Calculated properties

Within HSE06 on r²SCAN geometries, an O atom (bonded to 3 In and 1 Zn; 2.84 Å from the defect) at an O vacancy (charge 0; the missing O was bonded to 2 In and 2 Zn; nearest metals Zn at 1.6 Å, Zn at 1.8 Å, In at 1.8 Å, In at 2.5 Å and Zn at 3.7 Å) in amorphous In-Ga-Zn oxide (In:Ga:Zn = 3:1:1) (remark: such values missed their lab check; a learned potential made the glass) is found to have a nuclear quadrupole coupling constant C_Q of ¹⁷O of 2.96 MHz.
Within r2SCAN, an O atom (bonded to 1 In and 2 Ga; 3.41 Å from the defect) at an O vacancy holding two H (charge 0; as two H on metals; the missing O was bonded to 1 In and 2 Ga; nearest metals Ga at 1.8 Å, In at 2.2 Å, Ga at 2.4 Å, Ga at 3.4 Å and Ga at 3.8 Å) in amorphous InGaZnO_x (In/Ga/Zn molar ratio 2/3/1) (remark: such values missed their lab check; a learned potential made the glass) is found to have a nuclear quadrupole coupling constant C_Q of ¹⁷O of 6.07 MHz and a η_Q of 0.38.
An O atom (bonded to 4 Zn; 2.81 Å from the defect) at an O vacancy (charge +2; the missing O was bonded to 5 Zn; nearest metals Zn at 2.3 Å, Zn at 2.3 Å, Zn at 2.4 Å, Zn at 2.6 Å and Zn at 2.7 Å) in amorphous Ga-Zn oxide (Ga:Zn = 1:5) was studied in HSE06 on r²SCAN geometries (remark: such values missed their lab check; a learned potential made the glass; includes a lasting rearrangement of the glass), where its nuclear quadrupole coupling constant C_Q of ¹⁷O equals -4.49 MHz.
An O atom (bonded to 3 In and 1 Ga; 3.40 Å from the defect) at interstitial H (charge +1; as a hydroxyl; nearest metals Ga at 2.3 Å, In at 2.6 Å, In at 2.6 Å, Ga at 2.7 Å and Ga at 2.7 Å) in amorphous In-Ga-O with In:Ga = 1:2 was studied in HSE06 on r²SCAN geometries (remark: such values missed their lab check; a learned potential made the glass), where its nuclear quadrupole coupling constant C_Q of ¹⁷O equals 1.84 MHz.
An O atom (bonded to 4 In at 2.09 to 2.24 Å) in amorphous In-Zn-O with In:Zn = 5:1 (defect-free, melt-quenched sample 7) was studied in HSE06 on r²SCAN geometries (remark: such values missed their lab check; a learned potential made the glass), where its nuclear quadrupole coupling constant C_Q of ¹⁷O equals 3.43 MHz.
An O atom (bonded to 2 Ga and 1 Zn; 2.55 Å from the defect) at interstitial H (charge +1; as a hydroxyl; nearest metals Ga at 2.4 Å, Zn at 2.7 Å, Ga at 2.8 Å, Zn at 2.8 Å and Ga at 3.4 Å) in amorphous Ga-Zn-O with Ga:Zn = 1:1 was studied in HSE06 on r²SCAN geometries (remark: such values missed their lab check; a learned potential made the glass), where its nuclear quadrupole coupling constant C_Q of ¹⁷O equals 4.65 MHz.
Within HSE06 on r²SCAN geometries, an O atom (bonded to 2 Ga and 1 Zn; 3.30 Å from the defect) at an O vacancy (charge 0; the missing O was bonded to 3 Ga and 1 Zn; nearest metals Ga at 1.6 Å, Ga at 1.8 Å, Ga at 2.1 Å, Zn at 2.7 Å and Ga at 3.5 Å) in amorphous Ga-Zn-O with Ga:Zn = 5:1 (remark: such values missed their lab check; a learned potential made the glass) is found to have a nuclear quadrupole coupling constant C_Q of ¹⁷O of 4.78 MHz.
An O atom (bonded to 2 In and 2 Zn; to 3 In and 1 Zn without the defect; 2.08 Å from the defect) at an O vacancy (charge +2; the missing O was bonded to 2 In and 1 Zn; nearest metals Zn at 1.5 Å, In at 2.1 Å, Zn at 2.7 Å, In at 2.9 Å and Zn at 3.1 Å) in amorphous In-Zn-O with In:Zn = 2:1 was studied in r2SCAN (remark: such values missed their lab check; a learned potential made the glass), where its nuclear quadrupole coupling constant C_Q of ¹⁷O equals 3.67 MHz and its η_Q equals 0.28.
An O atom (bonded to 2 Ga and 1 Zn; 2.91 Å from the defect) at an O vacancy (charge +2; the missing O was bonded to 3 Ga; nearest metals Ga at 1.7 Å, Ga at 1.9 Å, Ga at 2.5 Å, Ga at 3.3 Å and Zn at 3.3 Å) in amorphous Ga-Zn oxide (Ga:Zn = 2:1) was studied in r2SCAN (remark: such values missed their lab check; a learned potential made the glass; includes a lasting rearrangement of the glass), where its nuclear quadrupole coupling constant C_Q of ¹⁷O equals 5.70 MHz and its η_Q equals 0.49.
Within r2SCAN, an O atom (bonded to 1 Ga and 3 Zn at 1.86 to 2.05 Å) in amorphous Ga-Zn-O with Ga:Zn = 1:2 (defect-free, melt-quenched sample 6) (remark: such values missed their lab check; a learned potential made the glass) is found to have a nuclear quadrupole coupling constant C_Q of ¹⁷O of -3.14 MHz and a η_Q of 0.32.
An O atom (bonded to 1 In and 2 Ga; 3.43 Å from the defect) at interstitial H (charge -1; as a hydroxyl; nearest metals Ga at 2.6 Å, In at 2.6 Å, In at 2.6 Å, Ga at 3.1 Å and In at 3.2 Å) in amorphous In-Ga-O with In:Ga = 1:1 was studied in LAK on r²SCAN geometries (remark: such values missed their lab check; a learned potential made the glass; it may ionize in a larger cell; metals trap two of the electrons, and in HSE06 such forms are almost never as stable as charge +1; includes a lasting rearrangement of the glass), where its nuclear quadrupole coupling constant C_Q of ¹⁷O equals 5.18 MHz.
Within LAK on r²SCAN geometries, an O atom (bonded to 2 In and 2 Zn; 3.66 Å from the defect) at an O vacancy (charge 0; the missing O was bonded to 2 In and 2 Zn; nearest metals Zn at 1.8 Å, In at 1.9 Å, Zn at 2.1 Å, In at 2.4 Å and Ga at 3.4 Å) in amorphous In-Ga-Zn oxide (In:Ga:Zn = 4:2:3) (remark: such values missed their lab check; a learned potential made the glass) is found to have a nuclear quadrupole coupling constant C_Q of ¹⁷O of 1.57 MHz.
An O atom (bonded to 4 Zn; 3.69 Å from the defect) at an O vacancy holding two H (charge 0; as two H on metals; the missing O was bonded to 2 Ga and 1 Zn; nearest metals Ga at 1.8 Å, Ga at 1.9 Å, Zn at 2.5 Å, Ga at 2.6 Å and Zn at 3.2 Å) in amorphous InGaZnO_x (In/Ga/Zn molar ratio 1/3/6) was studied in r2SCAN (remark: such values missed their lab check; a learned potential made the glass), where its nuclear quadrupole coupling constant C_Q of ¹⁷O equals 1.29 MHz and its η_Q equals 0.71.
Within HSE06 on r²SCAN geometries, an O atom (bonded to 2 In and 2 Zn; 2.42 Å from the defect) at an O vacancy with one H 2.7 Å away (charge -1; as H on metal; the missing O was bonded to 1 In, 1 Ga and 1 Zn; the metals nearest to the vacant site are In at 1.3 Å, Ga at 1.6 Å, Zn at 2.7 Å, In at 3.1 Å and Ga at 3.4 Å) in amorphous InGaZnO4 quenched at 270 K/ps (remark: such values missed their lab check; a learned potential made the glass; metals trap two of the electrons, and in HSE06 such forms are almost never as stable as charge +1) is found to have a nuclear quadrupole coupling constant C_Q of ¹⁷O of 1.93 MHz.
Within r2SCAN, an O atom (neighbours Zn at 1.95 Å (which has 4 O), Zn at 1.95 Å (4 O), In at 2.08 Å (6 O), In at 2.53 Å (5 O); 2.95 Å from the defect) at an O vacancy holding one H (charge -1; as H on metal; the missing O was bonded to 1 In and 2 Zn; nearest metals Zn at 1.7 Å, Zn at 1.9 Å, In at 2.1 Å, Zn at 3.3 Å and Zn at 3.5 Å) in amorphous In-Zn-O with In:Zn = 1:1 (remark: such values missed their lab check; a learned potential made the glass; it may ionize in a larger cell; metals trap two of the electrons, and in HSE06 such forms are almost never as stable as charge +1) is found to have a nuclear quadrupole coupling constant C_Q of ¹⁷O of 2.56 MHz and a η_Q of 0.57.
An O atom (bonded to 3 Ga; 3.37 Å from the defect) at interstitial H (charge -1; as a hydroxyl; nearest metals Ga at 2.5 Å, In at 2.7 Å, Ga at 2.7 Å, Ga at 2.9 Å and Ga at 2.9 Å) in amorphous In-Ga-O with In:Ga = 1:5 was studied in LAK on r²SCAN geometries (remark: such values missed their lab check; a learned potential made the glass; metals trap two of the electrons, and in HSE06 such forms are almost never as stable as charge +1), where its nuclear quadrupole coupling constant C_Q of ¹⁷O equals 5.95 MHz.
Within r2SCAN, an O atom (neighbours In at 2.07 Å (which has 5 O), In at 2.08 Å (5 O), In at 2.11 Å (5 O); 2.34 Å from the defect) at interstitial H (charge -1; as H on metal; nearest metals In at 1.8 Å, In at 2.1 Å, In at 2.3 Å, In at 2.8 Å and In at 3.5 Å) in amorphous In-Ga oxide (In:Ga = 3:1) (remark: such values missed their lab check; a learned potential made the glass; usually not the lowest form at this charge) is found to have a nuclear quadrupole coupling constant C_Q of ¹⁷O of 6.11 MHz and a η_Q of 0.37.
An O atom (bonded to 2 In and 2 Zn; 3.86 Å from the defect) at interstitial H (charge +1; as a hydroxyl; nearest metals Zn at 2.4 Å, Ga at 2.5 Å, In at 2.7 Å, In at 2.7 Å and In at 3.0 Å) in amorphous InGaZnO_x (In/Ga/Zn molar ratio 5/1/6) was studied in LAK on r²SCAN geometries (remark: such values missed their lab check; a learned potential made the glass; includes a lasting rearrangement of the glass), where its nuclear quadrupole coupling constant C_Q of ¹⁷O equals 2.21 MHz.
An O atom (bonded to 2 In and 2 Zn at 1.92 to 2.23 Å) in amorphous In-Zn oxide (In:Zn = 1:3) (defect-free, quenched sample 7) was studied in HSE06 on r²SCAN geometries (remark: such values missed their lab check; a learned potential made the glass), where its nuclear quadrupole coupling constant C_Q of ¹⁷O equals -1.65 MHz.
Within HSE06 on r²SCAN geometries, an O atom (bonded to 2 In and 2 Zn; 3.46 Å from the defect) at interstitial H (charge +1; as a hydroxyl; nearest metals Zn at 2.5 Å, Zn at 2.5 Å, Zn at 2.7 Å, Zn at 2.7 Å and In at 2.8 Å) in amorphous In-Zn-O with In:Zn = 1:2 (remark: such values missed their lab check; a learned potential made the glass) is found to have a nuclear quadrupole coupling constant C_Q of ¹⁷O of 1.84 MHz.
Within HSE06 on r²SCAN geometries, an O atom (bonded to 2 Ga and 1 Zn; 3.69 Å from the defect) at an O vacancy holding one H (charge -1; as H on metal; the missing O was bonded to 3 Ga; nearest metals Ga at 1.7 Å, Ga at 1.7 Å, Ga at 1.7 Å, Ga at 3.5 Å and Ga at 3.7 Å) in amorphous InGaZnO_x (In/Ga/Zn molar ratio 1/4/1) (remark: such values missed their lab check; a learned potential made the glass; metals trap two of the electrons, and in HSE06 such forms are almost never as stable as charge +1) is found to have a nuclear quadrupole coupling constant C_Q of ¹⁷O of 4.82 MHz.
Within LAK on r²SCAN geometries, an O atom (bonded to 3 In; 3.72 Å from the defect) at interstitial H (charge -1; as H on metal; nearest metals In at 1.8 Å, Ga at 2.5 Å, Zn at 2.7 Å, In at 3.0 Å and Ga at 3.1 Å) in amorphous InGaZnO_x (In/Ga/Zn molar ratio 3/2/1) (remark: such values missed their lab check; a learned potential made the glass; usually not the lowest form at this charge) is found to have a nuclear quadrupole coupling constant C_Q of ¹⁷O of 2.89 MHz.
An O atom (bonded to 2 In and 2 Ga; to 1 In and 2 Ga without the defect; 2.94 Å from the defect) at an O vacancy holding one H (charge +1; as H on metal; the missing O was bonded to 2 In and 2 Ga; nearest metals Ga at 1.8 Å, Ga at 2.6 Å, In at 2.7 Å, Ga at 3.5 Å and Ga at 3.5 Å) in amorphous In-Ga-O with In:Ga = 2:1 was studied in LAK on r²SCAN geometries (remark: such values missed their lab check; a learned potential made the glass; includes a lasting rearrangement of the glass), where its nuclear quadrupole coupling constant C_Q of ¹⁷O equals -1.99 MHz.
Within HSE06 on r²SCAN geometries, an O atom (bonded to 1 In and 3 Zn; 3.97 Å from the defect) at interstitial H (charge +1; as a hydroxyl; nearest metals Zn at 2.5 Å, Ga at 2.5 Å, Zn at 2.5 Å, In at 2.7 Å and In at 2.7 Å) in amorphous InGaZnO_x (In/Ga/Zn molar ratio 2/1/2) (remark: such values missed their lab check; a learned potential made the glass; includes a lasting rearrangement of the glass) is found to have a nuclear quadrupole coupling constant C_Q of ¹⁷O of 3.29 MHz.